DFT results

r2SCAN+rVV10 shifted to the HSE06 gap predicts that triclinic TlCsGeS3 (P-1, triclinic) has a refractive index at 589 nm (at 4° from a) of 2.29, a refractive index at 589 nm (at 34° from b) of 2.37 and a refractive index at 589 nm (at 28° from c) of 2.52.